DFT results

At the PBEsol on r2SCAN geometries level, Fe on C's site in WC (space group P-6m2) (rich limits set by the pure elements or spontaneous vacancies, ignoring other compounds) (remark: not checked against measurements) shows a solution energy of Fe under W-rich conditions, relative to bulk Fe of 5.93 eV and a solution energy of Fe under C-rich conditions, relative to bulk Fe of 6.42 eV. At the r²SCAN level, a near-interface V_O–H complex for SiO₂ on strain-relaxed Si₀.₂₅Ge₀.₇₅(001) (0.0 angstroms inside the SiO₂ (amorphous) from interface 1) (remark: one site in one model; a metastable level in HSE06; the same calculation in HSE06 missed its lab check) shows a Fermi level position above the Si₀.₂₅Ge₀.₇₅ VBM where the stable charge state changes between +1 and 0 of 0.32 eV. According to r²SCAN, Sc_Hf in zircon-type HfSiO₄ (most favourable atomic arrangement for each defect charge) (remark: not checked against measurements) has a relaxation volume ΔV_rel of the -1 charge state, Fermi energy at the valence band edge of 1.4 Å³, a relaxation volume ΔV_rel of the -1 charge state, Fermi energy at the conduction band edge of -2.6 Å³, a rate of change of the formation energy with equibiaxial tensile strain in (001), charge -1, Fermi level at the top of the valence band of -14 meV/% and a first derivative of the defect formation energy with respect to tensile strain, [100] uniaxial stress, q = -1, Fermi level pinned at the top of the valence band of -7 meV/%. At the HSE06-D3(BJ)//r2SCAN+rVV10 level, the reaction O-Y(C5H5)2* + O3 → O-Y(C5H5)(C5H5O3)* (oxidant's insertion; following O-H* + YCp3 → O-Y(C5H5)2* + CpH; the grafted Y is bonded to one O and one OH of the surface) on OH-terminated α-cristobalite SiO₂(101), 4.9 single SiOH/nm² (periodic surface cell, 1.63 nm²) (remark: not checked against measurements) shows an E_rxn (product vs. separated reactants) of -1.17 eV. According to HSE06-D3(BJ)//r2SCAN+rVV10, the etch step (*N)2(*NH)Si(OH) + H2O(g) → (*N)(*NH)Si(OH)2 + *NH (H2O breaking the Si-N back bond (to *N)) on a-Si₃N₄ surface model with 4.3 NH₂ sites and 4.3 NH sites per nm² (attack on the 1.86 Å bond of the Si with pre-reaction bonds to O (1.64 Å) and N (1.71, 1.79, 1.86 Å), in a cell of 1.16 nm²) (remark: not checked against measurements; one patch of a glass that a learned potential made; one site of one small amorphous model; the surface is metastable, as it has a lower form) has an E_ads = E(surface + reactant) − E(surface) − E(reactant) of -0.74 eV. At the r²SCAN level, a nearest-neighbor Mg_Si–v_Si pair in 4H-SiC (space group P6₃mc) (both on k sites of Si, spin moment 0 μB in charge state 0 and 1 μB in charge state -1, metastable in charge state -1) (remark: the same atoms are lower as another defect; the spin is unsure; may be a broken-symmetry spin state; from an extrapolated curve; such barriers missed their lab check, and real ones can be far lower) shows a classical barrier to hole trapping by the defect in charge state -1, from configuration-coordinate curves of 0.65 eV. At the LAK on r2SCAN geometries level, InN (space group P6_3mc) doped with 4.5×10²⁰ cm⁻³ of Te replacing 1.39% of the N atoms (periodic dopants in the neutral charge state, lattice vectors of the r2SCAN-relaxed undoped host, spin-orbit effects omitted) (remark: not checked against measurements) shows a shift of the valence band maximum on doping, referenced to the host atomic cores of -0.005 eV, a spectral weight retained by the valence band edge of 97 %, a tellurium character of the valence band edge of 1.3 %, a conduction-band shift ΔEc relative to the undoped crystal, aligned at the host cores of 0.002 eV, a band-unfolding weight of the CBM state of 98 % and a percentage contribution of tellurium to the conduction band minimum (CBM) of 0.5 %. At the r2SCAN ΔSCF level, a nearest-neighbor C_O–Ti_Hf pair in monoclinic HfO₂ (space group P2₁/c) (charge -2, on the O site with 4 Hf at 2.14 to 2.25 Å, atom: C with 1 Ti at 1.91 Å and 3 Hf at 2.17 to 2.21 Å, part of the defect) (remark: such values missed their lab check) shows a ΔEB(C 1s) relative to C_i (q = +4) of -11.89 eV, an initial-state C 1s binding-energy shift with respect to the C interstitial with charge +4 of -10.33 eV and a core-hole screening contribution to the C 1s binding-energy shift with respect to the carbon interstitial with charge +4 of -1.56 eV. According to HSE06 ΔSCF on r2SCAN+rVV10 geometries, a C atom (in a molecule with no bond to the surface; bonded to 2 H and 2 C; one of 2 alike) of intact adsorbed (benzene)(1,3-cyclohexadiene)ruthenium on hydroxylated α-Al₂O₃(0001) surface with 15.3 bridging OH groups per nm² (areal coverage of 0.73 per square nanometer) (remark: its lab check passed, but had no case like this) has a BE(C 1s) relative to E_vac of the surface prior to adsorption (single-line experimental calibration) of 289.00 eV. According to HSE06 on r2SCAN geometries, a Ga atom (bonded to 4 O; 2.68 Å from the defect) at interstitial H (charge +1; as a hydroxyl; nearest metals Ga at 2.4 Å, In at 2.6 Å, Ga at 2.7 Å, Zn at 2.9 Å and Ga at 3.2 Å) in amorphous oxide with a metal composition of In:Ga:Zn = 1:3:2 (remark: such values missed their lab check; a learned potential made the glass) has a ⁷¹Ga quadrupolar coupling constant C_Q of 13.8 MHz. At the DFT-LDA level, polar orthorhombic (Pca21) Hf0.5Zr0.5O2 with Sr on 3.12% of the cation sites and compensating vacancies on 1.56% of the O sites ((001) film at -1% biaxial strain, one quasi-random Zr16Hf15SrO63 cell, lowest unconstrained path found for polarization reversal in 32 formula units) (remark: not checked against measurements) shows a ferroelectric switching energy barrier of 33.2 meV per formula unit. According to ωB97M-V/SMD//B3LYP-D4, the aqueous cleavage of the Si-H bond of SiH(NH2)2-H (a cluster model of hydrogen-rich nitride or polysilazane) by water (3 further explicit waters, in pure water, an alternative to the lowest path found, associative path) (remark: this method missed its lab check) has a Gibbs free energy barrier at 25 °C (largest rise from the reactants or any preceding minimum) of 83.7 kJ mol⁻¹.